Simulation summary

Formula & Case & Method & Remark & Result \\
\hline
reaction Al(CH3CH(CH2)CH3)3Cl* + Cu* → Al(CH3CH(CH2)CH3)2Cl* + Cu(CH3CH(CH2)CH3)* on Al-terminated θ-CuAl2(001) & - & harmonic transition-state theory on r²SCAN+rVV10//rev-vdW-DF2 & the same calculation in rev-vdW-DF2 missed its lab check on barriers; the surface itself rearranges; the saddle is only one stage's, and another may be higher; DFT didn't follow the whole path; the saddle is mainly another motion than the bond's breaking & log10 of the forward rate coefficient in s⁻¹ per surface site at 200 °C, for unit coverages of the reactants 7.9; log10 of the forward rate coefficient in s⁻¹ per surface site at 300 °C, for unit coverages of the reactants 8.9; log10 of the forward rate coefficient in s⁻¹ per surface site at 400 °C, for unit coverages of the reactants 9.5 \\
reaction CH3CH2CHC* → CH3CHCHC* + H* on Si-terminated ZrSi2(021) (axes c < a < b) & - & harmonic transition-state theory on rev-vdW-DF2 & this method missed its lab check on barriers & log10 of the forward rate constant in s⁻¹ at 200 °C 4.6; log10 of the forward rate constant in s⁻¹ at 300 °C 6.0; log10 of the forward rate constant in s⁻¹ at 400 °C 7.0; log₁₀(k_−1/s⁻¹), reverse step, per site with θ = 1 for each reacting adsorbate, T = 300 °C 2.3 \\
NHNH* → 2 NH* on Ru(10-11) & - & harmonic transition-state theory on r²SCAN+rVV10//rev-vdW-DF2 & the same calculation in rev-vdW-DF2 missed its lab check on barriers & log10 of the forward rate constant in s⁻¹ at 200 °C 7.5; log10 of the forward rate constant in s⁻¹ at 300 °C 8.6; log10 of the forward rate constant in s⁻¹ at 400 °C 9.3; log₁₀(k_−1/s⁻¹), reverse step, per site with θ = 1 for each reacting adsorbate, T = 300 °C -9.5; log10 γ at 300 °C, γ = reaction probability per gas-surface collision 0.0 \\
the reaction CF2CO* → CF2* + CO* on Ir(211) & - & harmonic transition-state theory on optB88-vdW//rev-vdW-DF2 & the same calculation in rev-vdW-DF2 missed its lab check on barriers & log10 of the forward rate constant in s⁻¹ at 200 °C 13.0; log10 of the forward rate constant in s⁻¹ at 300 °C 13.1; log10 of the forward rate constant in s⁻¹ at 400 °C 13.1; log₁₀(k_−1/s⁻¹), reverse step, per site with θ = 1 for each reacting adsorbate, T = 300 °C -4.7; log10 γ at 300 °C, γ = reaction probability per gas-surface collision 0.0 \\
CH$_{3}$CCHCCH$_{2}$* → CH$_{3}$CCHCCH* + H* on Co/Si-terminated CoSi(100) & - & harmonic transition-state theory on RPBE//rev-vdW-DF2 & - & log10 of the forward rate constant in s⁻¹ at 200 °C 10.7; log10 of the forward rate constant in s⁻¹ at 300 °C 11.1; log10 of the forward rate constant in s⁻¹ at 400 °C 11.4; log₁₀(k_−1/s⁻¹), reverse step, per site with θ = 1 for each reacting adsorbate, T = 300 °C 9.7 \\
the reaction CH2C(C)O* → CHC(C)O* + H* on Rh(211) & - & harmonic transition-state theory on RPBE//rev-vdW-DF2 & - & log10 of the forward rate constant in s⁻¹ at 200 °C 8.0; log10 of the forward rate constant in s⁻¹ at 300 °C 9.0; log10 of the forward rate constant in s⁻¹ at 400 °C 9.8; log₁₀(k_−1/s⁻¹), reverse step, per site with θ = 1 for each reacting adsorbate, T = 300 °C 7.0 \\
transfer of CH$_{2}$CHCH$_{2}$ from adsorbed Co(CH$_{2}$CHCH$_{2}$) to the Co(0001) surface, leaving a Co adatom & - & harmonic transition-state theory on rev-vdW-DF2 & this method missed its lab check on barriers; no saddle, as the path falls straight to the products & log10 of the forward rate constant in s⁻¹ at 200 °C 10.1; log10 of the forward rate constant in s⁻¹ at 300 °C 10.5; log10 of the forward rate constant in s⁻¹ at 400 °C 10.7; log₁₀(k_−1/s⁻¹), reverse step, per site with θ = 1 for each reacting adsorbate, T = 300 °C 8.8 \\
the reaction MoOBr4* → MoOBr3* + Br* on Mo(321) & - & harmonic transition-state theory on optB88-vdW//rev-vdW-DF2 & the same calculation in rev-vdW-DF2 missed its lab check on barriers & log10 of the forward rate constant in s⁻¹ at 200 °C 12.1; log10 of the forward rate constant in s⁻¹ at 300 °C 12.1; log10 of the forward rate constant in s⁻¹ at 400 °C 12.1; log₁₀(k_−1/s⁻¹), reverse step, per site with θ = 1 for each reacting adsorbate, T = 300 °C -9.2; log10 γ at 300 °C, γ = reaction probability per gas-surface collision 0.0 \\
the reaction Al(Me-amd)Cl* → AlCl* + Me-amd* on Al/Co-terminated CoAl(110) & Me-amd: N,N'-dimethylacetamidinate & harmonic transition-state theory on RPBE//rev-vdW-DF2 & - & log10 of the forward rate constant in s⁻¹ at 200 °C 2.8; log10 of the forward rate constant in s⁻¹ at 300 °C 4.1; log10 of the forward rate constant in s⁻¹ at 400 °C 5.0; log₁₀(k_−1/s⁻¹), reverse step, per site with θ = 1 for each reacting adsorbate, T = 300 °C 8.3 \\
the reaction CH3CH(CH3)NCH(O)CHNCH(CH3)CH3* → CH3CH(CH3)NCHCHO* + CH3CH(CH3)N* on Ni(111) & - & harmonic transition-state theory on RPBE//rev-vdW-DF2 & - & log10 of the forward rate constant in s⁻¹ at 200 °C 7.5; log10 of the forward rate constant in s⁻¹ at 300 °C 8.5; log10 of the forward rate constant in s⁻¹ at 400 °C 9.3; log₁₀(k_−1/s⁻¹), reverse step, per site with θ = 1 for each reacting adsorbate, T = 300 °C -4.2 \\
reaction N2H4* → 2 NH2* on N-terminated ε-TaN(10-11) & - & harmonic transition-state theory on RPBE//rev-vdW-DF2 & - & log10 of the forward rate constant in s⁻¹ at 200 °C 11.0; log10 of the forward rate constant in s⁻¹ at 300 °C 11.5; log10 of the forward rate constant in s⁻¹ at 400 °C 11.8; log₁₀(k_−1/s⁻¹), reverse step, per site with θ = 1 for each reacting adsorbate, T = 300 °C -22.2; log10 γ at 300 °C, γ = reaction probability per gas-surface collision 0.0 \\
OH* dissociation to H* and O* on the Si-terminated CoSi$_{2}$(111) surface & - & harmonic transition-state theory on optB88-vdW//rev-vdW-DF2 & the same calculation in rev-vdW-DF2 missed its lab check on barriers & log10 of the forward rate constant in s⁻¹ at 200 °C 3.0; log10 of the forward rate constant in s⁻¹ at 300 °C 4.5; log10 of the forward rate constant in s⁻¹ at 400 °C 5.6; log₁₀(k_−1/s⁻¹), reverse step, per site with θ = 1 for each reacting adsorbate, T = 300 °C 6.7 \\
the reaction SiH3CH3* → CH3* + SiH3* on Si-terminated tetragonal WSi2(112) & - & harmonic transition-state theory on r²SCAN+rVV10//rev-vdW-DF2 & the same calculation in rev-vdW-DF2 missed its lab check on barriers & log10 of the forward rate constant in s⁻¹ at 200 °C -1.3; log10 of the forward rate constant in s⁻¹ at 300 °C 0.9; log10 of the forward rate constant in s⁻¹ at 400 °C 2.4; log₁₀(k_−1/s⁻¹), reverse step, per site with θ = 1 for each reacting adsorbate, T = 300 °C -10.4; log10 γ at 300 °C, γ = reaction probability per gas-surface collision -11.2 \\
MoO$_{2}$(NH$_{2}$)Cl$_{2}$* → MoO$_{2}$(NH$_{2}$)Cl* + Cl* on the Mo/N-terminated β-Mo$_{2}$N(001) surface & - & harmonic transition-state theory on RPBE//rev-vdW-DF2 & - & log10 of the forward rate constant in s⁻¹ at 200 °C 12.1; log10 of the forward rate constant in s⁻¹ at 300 °C 12.2; log10 of the forward rate constant in s⁻¹ at 400 °C 12.3; log₁₀(k_−1/s⁻¹), reverse step, per site with θ = 1 for each reacting adsorbate, T = 300 °C 4.2 \\
reaction SiCl2* → SiCl* + Cl* on Ni/Si-terminated NiSi(111) precovered with 3.5 Cl per nm² & A = 1.16 nm² & harmonic transition-state theory on RPBE//rev-vdW-DF2 & the saddle has no imaginary mode on a rigid slab; the surface itself rearranges; the layer rearranges into a higher form than its reference, and a lower one may exist & log10 of the forward rate constant in s⁻¹ at 200 °C 7.4; log10 of the forward rate constant in s⁻¹ at 300 °C 8.3; log10 of the forward rate constant in s⁻¹ at 400 °C 8.9; log₁₀(k_−1/s⁻¹), reverse step, per site with θ = 1 for each reacting adsorbate, T = 300 °C 3.1 \\
elementary step H$_{2}$O(ads) + Cl(ads) → HCl(ads) + OH(ads) on the Si-terminated (10-12) surface of TaSi$_{2}$ & - & harmonic transition-state theory on optB88-vdW//rev-vdW-DF2 & the same calculation in rev-vdW-DF2 missed its lab check on barriers & log10 of the forward rate coefficient in s⁻¹ per surface site at 200 °C, for unit coverages of the reactants 8.3; log10 of the forward rate coefficient in s⁻¹ per surface site at 300 °C, for unit coverages of the reactants 9.0; log10 of the forward rate coefficient in s⁻¹ per surface site at 400 °C, for unit coverages of the reactants 9.4; log₁₀(k_−1/s⁻¹), reverse step, per site with θ = 1 for each reacting adsorbate, T = 300 °C 10.8 \\
the reaction AlH3(N(CH3)3)* → AlH3* + N(CH3)3* on Al/Sc-terminated Al3Sc(111) precovered with 16.4 Al per nm² & 1.16 nm² cell & harmonic transition-state theory on RPBE//rev-vdW-DF2 & the surface itself rearranges; the layer rearranges into a lower form than its reference; only an estimate, as no saddle converged; may be too fast, as any rise to the separated fragments isn't counted & log10 of the forward rate constant in s⁻¹ at 200 °C 8.4; log10 of the forward rate constant in s⁻¹ at 300 °C 9.3; log10 of the forward rate constant in s⁻¹ at 400 °C 9.9; log10 γ at 300 °C, γ = reaction probability per gas-surface collision -4.2 \\
decomposition of surface-bound Mo(PF$_{3}$)$_{2}$ to surface-bound Mo(PF$_{3}$) and PF$_{3}$ on silicon-terminated Mo$_{3}$Si(110) & - & harmonic transition-state theory on RPBE//rev-vdW-DF2 & - & log10 of the forward rate constant in s⁻¹ at 200 °C 2.6; log10 of the forward rate constant in s⁻¹ at 300 °C 4.6; log10 of the forward rate constant in s⁻¹ at 400 °C 6.0; log₁₀(k_−1/s⁻¹), reverse step, per site with θ = 1 for each reacting adsorbate, T = 300 °C 3.9 \\
the reaction Ti(NH2)(HI)I* → Ti(NH2)I* + HI* on N/Ti-terminated TiN(100) & - & harmonic transition-state theory on optB88-vdW//rev-vdW-DF2 & the same calculation in rev-vdW-DF2 missed its lab check on barriers & log10 of the forward rate constant in s⁻¹ at 200 °C 11.2; log10 of the forward rate constant in s⁻¹ at 300 °C 11.7; log10 of the forward rate constant in s⁻¹ at 400 °C 11.9; log₁₀(k_−1/s⁻¹), reverse step, per site with θ = 1 for each reacting adsorbate, T = 300 °C 13.1 \\
dissociation of adsorbed SiI$_{3}$CH$_{2}$CHCH$_{2}$ into adsorbed SiI$_{2}$CH$_{2}$CHCH$_{2}$ and an adsorbed I atom on Si-terminated IrSi(011) (axes b < a < c) & - & harmonic transition-state theory on optB88-vdW//rev-vdW-DF2 & the same calculation in rev-vdW-DF2 missed its lab check on barriers & log10 of the forward rate constant in s⁻¹ at 200 °C 7.4; log10 of the forward rate constant in s⁻¹ at 300 °C 8.4; log10 of the forward rate constant in s⁻¹ at 400 °C 9.1; log₁₀(k_−1/s⁻¹), reverse step, per site with θ = 1 for each reacting adsorbate, T = 300 °C -8.2; log10 γ at 300 °C, γ = reaction probability per gas-surface collision -0.1 \\
the reaction SiCl2N(C(CH3)(NCH3))(CH3)* → Me-amd* + SiCl2* on Sc/Si-terminated ScSi(010) (axes c < a < b) & Me-amd: N,N'-dimethylacetamidinate & harmonic transition-state theory on RPBE//rev-vdW-DF2 & the program warned about an electronic state; further bonds break past the saddle & log10 of the forward rate constant in s⁻¹ at 200 °C 10.9; log10 of the forward rate constant in s⁻¹ at 300 °C 11.2; log10 of the forward rate constant in s⁻¹ at 400 °C 11.5; log₁₀(k_−1/s⁻¹), reverse step, per site with θ = 1 for each reacting adsorbate, T = 300 °C 0.1 \\
the reaction CNH* → CN* + H* on Hf/N-terminated HfN(100) & - & harmonic transition-state theory on RPBE//rev-vdW-DF2 & the program warned about an electronic state & log10 of the forward rate constant in s⁻¹ at 200 °C 6.7; log10 of the forward rate constant in s⁻¹ at 300 °C 7.9; log10 of the forward rate constant in s⁻¹ at 400 °C 8.8; log₁₀(k_−1/s⁻¹), reverse step, per site with θ = 1 for each reacting adsorbate, T = 300 °C -2.9 \\
formation of SiH$_{3}$SiH$_{2}$* and an adsorbed hydrogen atom from Si$_{2}$H$_{6}$* on silicon-terminated C49-type TiSi$_{2}$(021) (Miller indices for a < c < b) & - & harmonic transition-state theory on optB88-vdW//rev-vdW-DF2 & the same calculation in rev-vdW-DF2 missed its lab check on barriers & log10 of the forward rate constant in s⁻¹ at 200 °C 11.7; log10 of the forward rate constant in s⁻¹ at 300 °C 11.9; log10 of the forward rate constant in s⁻¹ at 400 °C 12.0; log₁₀(k_−1/s⁻¹), reverse step, per site with θ = 1 for each reacting adsorbate, T = 300 °C 4.3; log10 γ at 300 °C, γ = reaction probability per gas-surface collision -1.0 \\
the reaction WHOCl3* + H* → WOCl3* + H2* on W(110) & - & harmonic transition-state theory on r²SCAN+rVV10//rev-vdW-DF2 & the same calculation in rev-vdW-DF2 missed its lab check on barriers; the barrier may be far too high, as the path may not begin at the reactant's lowest pose; only an estimate, as no saddle converged & log10 of the forward rate coefficient in s⁻¹ per surface site at 200 °C, for unit coverages of the reactants 3.6; log10 of the forward rate coefficient in s⁻¹ per surface site at 300 °C, for unit coverages of the reactants 5.3; log10 of the forward rate coefficient in s⁻¹ per surface site at 400 °C, for unit coverages of the reactants 6.5; log₁₀(k_−1/s⁻¹), reverse step, per site with θ = 1 for each reacting adsorbate, T = 300 °C 8.5 \\
reaction Ru(chd)(CO)* → Ru(CO)* + chd* on Ru/Si-terminated CsCl-type RuSi(110) & chd: 1,3-cyclohexadiene & harmonic transition-state theory on RPBE//rev-vdW-DF2 & the path may rise further; only an estimate, as no saddle converged & log10 of the forward rate constant in s⁻¹ at 200 °C -4.7; log10 of the forward rate constant in s⁻¹ at 300 °C -1.6; log10 of the forward rate constant in s⁻¹ at 400 °C 0.5; log₁₀(k_−1/s⁻¹), reverse step, per site with θ = 1 for each reacting adsorbate, T = 300 °C 8.7 \\
CH$_{3}$CH_ads → CH$_{2}$CH_ads + H_ads on silicon-terminated Mo$_{5}$Si$_{3}$(110) & - & harmonic transition-state theory on rev-vdW-DF2 & this method missed its lab check on barriers & log10 of the forward rate constant in s⁻¹ at 200 °C 4.6; log10 of the forward rate constant in s⁻¹ at 300 °C 6.0; log10 of the forward rate constant in s⁻¹ at 400 °C 7.0; log₁₀(k_−1/s⁻¹), reverse step, per site with θ = 1 for each reacting adsorbate, T = 300 °C 4.5 \\
elementary step SiBr$_{2}$Cl$_{2}$* → SiBrCl$_{2}$* + Br* on Si-terminated MoSi$_{2}$(10-11) (hexagonal phase) & - & harmonic transition-state theory on optB88-vdW//rev-vdW-DF2 & the same calculation in rev-vdW-DF2 missed its lab check on barriers; the surface itself rearranges & log10 of the forward rate constant in s⁻¹ at 200 °C 6.3; log10 of the forward rate constant in s⁻¹ at 300 °C 7.4; log10 of the forward rate constant in s⁻¹ at 400 °C 8.2; log₁₀(k_−1/s⁻¹), reverse step, per site with θ = 1 for each reacting adsorbate, T = 300 °C -0.6; log10 γ at 300 °C, γ = reaction probability per gas-surface collision -4.5 \\
reaction Ti(CH3CH(CH2)CH3)CpCl2* + H* → TiCpCl2* + CH3CH(CH3)CH3* on Al-terminated Al3Ti(110) & - & harmonic transition-state theory on optB88-vdW//rev-vdW-DF2 & the same calculation in rev-vdW-DF2 missed its lab check on barriers & log10 of the forward rate coefficient in s⁻¹ per surface site at 200 °C, for unit coverages of the reactants 5.1; log10 of the forward rate coefficient in s⁻¹ per surface site at 300 °C, for unit coverages of the reactants 6.5; log10 of the forward rate coefficient in s⁻¹ per surface site at 400 °C, for unit coverages of the reactants 7.5; log₁₀(k_−1/s⁻¹), reverse step, per site with θ = 1 for each reacting adsorbate, T = 300 °C -5.8 \\
reaction CH* → C* + H* on Si-terminated TiSi(210) (axes b < c < a) & - & harmonic transition-state theory on r²SCAN+rVV10//rev-vdW-DF2 & the same calculation in rev-vdW-DF2 missed its lab check on barriers & log10 of the forward rate constant in s⁻¹ at 200 °C -2.7; log10 of the forward rate constant in s⁻¹ at 300 °C 0.0; log10 of the forward rate constant in s⁻¹ at 400 °C 2.0 \\
decomposition of adsorbed SiH$_{3}$N(C(CH$_{3}$)(NCH$_{3}$))(CH$_{3}$) to adsorbed SiH$_{2}$N(C(CH$_{3}$)(NCH$_{3}$))(CH$_{3}$) and an adsorbed hydrogen atom on the silicon-terminated (111) surface of NiSi$_{2}$ & - & harmonic transition-state theory on rev-vdW-DF2 & this method missed its lab check on barriers; it probably has a faster way to split & log10 of the forward rate constant in s⁻¹ at 200 °C 11.6; log10 of the forward rate constant in s⁻¹ at 300 °C 11.8; log10 of the forward rate constant in s⁻¹ at 400 °C 12.0; log₁₀(k_−1/s⁻¹), reverse step, per site with θ = 1 for each reacting adsorbate, T = 300 °C 5.1; log10 γ at 300 °C, γ = reaction probability per gas-surface collision 0.0 \\
AlH(CH$_{3}$)$_{2}$* fragmentation step giving AlH(CH$_{3}$)* + CH$_{3}$* on a NiAl(110) slab with an Al/Ni mixed termination & - & harmonic transition-state theory on RPBE//rev-vdW-DF2 & - & log10 of the forward rate constant in s⁻¹ at 200 °C 6.5; log10 of the forward rate constant in s⁻¹ at 300 °C 7.4; log10 of the forward rate constant in s⁻¹ at 400 °C 8.1; log₁₀(k_−1/s⁻¹), reverse step, per site with θ = 1 for each reacting adsorbate, T = 300 °C 11.4; log10 γ at 300 °C, γ = reaction probability per gas-surface collision -0.8 \\
reaction Hf(N(CH3)2)2* → Hf(N(CH3)2)* + N(CH3)2* on Si-terminated HfSi(210) (axes b < c < a) & - & harmonic transition-state theory on rev-vdW-DF2 & this method missed its lab check on barriers; the saddle has no imaginary mode on a rigid slab & log10 of the forward rate constant in s⁻¹ at 200 °C -2.5; log10 of the forward rate constant in s⁻¹ at 300 °C 0.3; log10 of the forward rate constant in s⁻¹ at 400 °C 2.3; log₁₀(k_−1/s⁻¹), reverse step, per site with θ = 1 for each reacting adsorbate, T = 300 °C 9.0 \\